Computed values

A neutral gallium-on-manganese antisite defect (Ga_Mn) in MnGaAlO4 (No. 63) (28-atom supercell) was studied in DFT-HSE06 (remark: not the ground state; doubtful: the moment doesn't fit the electron count, so bands are partly filled on this k-mesh), where its calculated widest gap in the density of states around EF equals 1.883 eV, its calculated ε(lowest unoccupied) − ε(highest occupied) equals 0.000 eV, its total spin magnetic moment of the cell equals 15 Bohr magnetons and its maximum spin magnetic moment on a single atom equals 4.450 Bohr magnetons.
Within DFT-r2SCAN, the Pb7S5Se2(110) surface (No. 2) (slab thickness = 8.2 Å) is found to have an electron affinity (EA) of 3.49 eV.
the CuCo2As2O8(001) surface (No. 2) (slab thickness = 12.4 Å) was studied in DFT-r2SCAN, where its maximum spin magnetic moment on a single atom equals 2.641 Bohr magnetons.
Within DFT-r2SCAN, the K2MnI5(100) surface (No. 107) (slab thickness = 8.3 Å) is found to have a magnetic moment of 0.50 Bohr magnetons per atom.
A vanadium substitutional on magnesium in wurtzite magnesium telluride (No. 186) (1 out of 18) was studied in DFT-PBEsol (remark: doubtful), where its calculated widest gap in the density of states around EF equals 1.019 eV. In the lab, undoped MgTe (β, wurtzite, P63mc) shows a band gap of 3.49 eV (direct).
Within optPBE-vdW, a two-dimensional (2D) nanosheet of TaW2SnS8 is found to have a workfunction of 5.97 eV.
Within PET-MAD-S 1.6 (machine-learned potential), a neutral gallium-on-zinc antisite defect (Ga_Zn) in Sc4RhZnGa2 (No. 166) (32-atom cell, μi = μi(pure element)) is found to have a formation energy of -0.26 eV.
A silicon substitutional on aluminum (Si_Al) in LaNiAl (No. 14) (1 out of 8) was studied in DFT-HSE06 (remark: doubtful: it includes the strain energy of another functional's geometry), where its energy of substitution equals -0.57 eV.
A two-dimensional (2D) nanosheet of Te2As2Se was studied in DFT-HSE06, where its ionization potential (IP) equals 5.19 eV.
Within HISS+SOC, a two-dimensional (2D) nanosheet of beta-arsenic telluride (No. 166) (3-layer) is found to have an electron affinity (EA) of 4.37 eV.
Sc3HfCu2 (No. 99) was studied in SevenNet-l3i5 (machine-learned potential), where its G_Hill equals 26.76 GPa, its Hill-averaged Young's modulus equals 71.13 GPa, its elastic constant C11 equals 114.9 GPa, its elastic constant C12 equals 40.02 GPa, its elastic constant C13 equals 56.89 GPa and its elastic constant C33 equals 87.69 GPa.
Within DFT (LDA), a neutral nickel-site vacancy (V_Ni) in Ni4CuIn (No. 216) (24-atom supercell) is found to have an electronic DOS in a window of about ±0.4 eV centered on the Fermi energy of 1.045 states/eV per atom, a spin polarisation near the Fermi level of -2.67 %, a total spin magnetic moment of the cell of 0.562 Bohr magnetons and a maximum spin magnetic moment on a single atom of 0.051 Bohr magnetons.
InGaAsSb (No. 99) was studied in DFT-r2SCAN, where its lattice parameter a equals 3.862 angstrom, its lattice parameter c equals 6.969 angstrom, its D_calc equals 6.090 g/cm^3, its average nearest-neighbor distance ⟨dNN⟩ equals 2.657 angstrom and its minimum distance between any two atoms equals 2.597 angstrom.
A neutral interstitial nitrogen atom (N_i) in Ca3Ag2Al9 (No. 12) (28-atom supercell) was studied in PBEsol+D3(BJ), where its electronic DOS in a window of about ±0.4 eV centered on the Fermi energy equals 0.277 states/eV per atom.
A (11-20) film of Pt2Zn4AlSi (about 10 Å thick (on the ordered crystal's own axes), with Pd for the outermost Pt) was studied in DFT-r2SCAN (remark: doubtful), where its electronic DOS in a window of about ±0.2 eV centered on the Fermi energy equals 0.290 states/eV per atom.
the LaGa3Al(100) surface (No. 107) (slab thickness = 6.7 Å) was studied in DFT-PBEsol, where its specific surface energy equals 0.81 J/m2.
the HfZr3N4(110) surface (No. 123) (slab thickness = 6.8 Å) was studied in DFT-HSE06, where its electronic DOS in a window of about ±0.2 eV centered on the Fermi energy equals 0.264 states/eV per atom.
Within MACE-MPA-0 (machine-learned potential), Sr2InGa3O8 (No. 166) is found to have an incompressibility of 120 GPa.
Mg2InSbO6 (No. 146) was studied in MACE-MPA-0 (machine-learned potential), where its formation enthalpy equals -2.17 eV/atom.
A titanium substitutional on zirconium (Ti_Zr) in HfZrIr6 (No. 123) (1 out of 4) was studied in DFT-r2SCAN, where its energy of substitution equals 0.20 eV.
RbCuTe3 (C2/c) was studied in optB88-vdW (remark: doubtful: it includes the strain energy of another functional's geometry), where its formation enthalpy equals -0.36 eV/atom.
The (100) surface of Y2HfP3 (I4/mmm) (11.6 Å film) was studied in DFT-r2SCAN, where its average nearest-neighbor distance ⟨dNN⟩ equals 2.662 angstrom, its slab thickness d between the centres of the outermost atoms equals 9.936 angstrom and its minimum distance between any two atoms equals 2.540 angstrom.
Within DFT-r2SCAN, a cobalt substitutional on iridium (Co_Ir) in Y3Ir2Pd (No. 65) (12.5% Co-doped) is found to have an electronic DOS in a window of about ±0.4 eV centered on the Fermi energy of 0.447 states/eV per atom, a spin polarisation near the Fermi level of -0.96 %, a total spin magnetic moment of the cell of 1.077 Bohr magnetons and a maximum spin magnetic moment on a single atom of 1.648 Bohr magnetons.
Within PET-OMat-S (machine-learned potential), the rock salt indium monoselenide(001) surface (slab thickness = 8.7 Å) is found to have a specific surface energy of 0.18 J/m2.